First-principles data

| compound | space group | case | functional | E_onset (α = 10 μm⁻¹) [eV] | reflectance at 589 nm [%] | n at 589 nm | extinction coefficient κ (λ = 589 nm) | n at 193 nm | extinction coefficient κ (λ = 193 nm) | observed |
|---|---|---|---|---|---|---|---|---|---|---|
| rhombohedral ordered OsSi0.25Ge0.75 | R3, no. 146 | - | evGW0@PBEsol | 1.270 | 49.15 | 5.023 | 1.799 | 3.274 | 2.399 | - |
| YInCu2Sn2S6 | C2 | - | r2SCAN | 1.854 | 32.87 | 3.497 | 0.783 | 1.851 | 2.042 | - |
| monoclinic K3Na3Cd3SnPb2S12 | C2, no. 5 | - | r2SCAN | 2.291 | 22.02 | 2.755 | 0.174 | 2.020 | 1.431 | - |
| monoclinic ordered Cs0.5Rb1.5LiSb | Pm, no. 6 | - | r2SCAN | 2.094 | 30.62 | 3.402 | 0.487 | 1.072 | 0.977 | - |
| monoclinic ordered BaAu2Si0.5Ge0.5S2Se2 | P2, no. 3 | - | r2SCAN | 2.854 | 24.43 | 2.954 | 0.033 | 1.988 | 1.857 | - |
| tetragonal YNbO4 | I4_1/a, no. 88 | - | r2SCAN | 4.763 | 14.52 | 2.232 | 0.000 | 2.517 | 0.821 | - |
| MgSnGeO3 | Cm | - | PBEsol | 2.451 | 24.27 | 2.939 | 0.081 | 1.758 | 1.333 | - |
| beta-MgMoO4 | C2/m | Ti substituting for Mg (site 2 of 2), 1 in 4 | r2SCAN | 0.664 | 9.560 | 1.888 | 0.098 | 1.914 | 0.909 | - |
| monoclinic Cd2ZnS3 | Cm, no. 8 | - | HSE06 | 3.693 | 18.35 | 2.499 | 0.004 | 2.958 | 1.530 | - |
| orthorhombic CaAg2GeS4 | I222, no. 23 | - | EV93 | 2.939 | 21.82 | 2.753 | 0.021 | 2.142 | 1.673 | - |
| tetragonal Rb5AuO2Te | P4/mmm, no. 123 | - | HSE06 | 3.816 | 9.286 | 1.877 | 0.000 | 1.906 | 1.149 | - |
| monoclinic Cs2Rb2RhO4 | Cm, no. 8 | - | HSE06 | 2.728 | 12.68 | 2.106 | 0.000 | 2.057 | 0.484 | - |
| hexagonal AlGaO3 | P6_1, no. 169 | - | PBEsol | 4.682 | 7.977 | 1.787 | 0.000 | 1.860 | 0.455 | - |
| PbSnO3 | C2/m | - | HSE06 | 3.730 | 14.59 | 2.236 | 0.000 | 2.168 | 0.914 | - |
| monoclinic AgGaP2S6 | C2, no. 5 | - | rev-vdW-DF2 | 2.587 | 27.58 | 3.202 | 0.164 | 2.543 | 2.042 | - |
| tetragonal SrIn2S4 | I422, no. 97 | - | r2SCAN+D3(BJ) | 3.617 | 18.10 | 2.481 | 0.000 | 2.452 | 1.940 | - |
| monoclinic ordered LiGaSe0.5S1.5 | C2, no. 5 | - | PBEsol | 3.351 | 19.93 | 2.613 | 0.000 | 2.272 | 1.780 | - |
| tetragonal CoC4N6 | P4_2/mnm, no. 136 | - | HSE06 | 5.344 | 7.119 | 1.728 | 0.000 | 1.800 | 0.026 | - |
| triclinic InGaAlAsSb2 | P1, no. 1 | - | PBEsol | 1.484 | 44.16 | 4.194 | 1.750 | 0.747 | 2.197 | - |
| tetragonal CsTl3Cd2Ti2O8 | P-4, no. 81 | - | HSE06 | 3.853 | 12.26 | 2.078 | 0.000 | 2.317 | 0.891 | - |
| triclinic YCuW2O8 | P-1, no. 2 | - | BEEF-vdW | 1.979 | 24.29 | 2.772 | 0.645 | 1.822 | 0.917 | - |
| triclinic ordered AgZnIn0.5Ga0.5S3 | P1, no. 1 | - | HSE06 | 3.592 | 19.40 | 2.570 | 0.102 | 2.560 | 1.320 | - |
| BaSnS3 | C2/m | - | mTASK | 3.933 | 12.84 | 2.116 | 0.000 | 2.348 | 1.020 | - |
| α-CaF2 | - | - | HSE06 | 10.17 | 3.054 | 1.423 | 0.000 | 1.487 | 0.000 | refractive index 1.434 (average index) |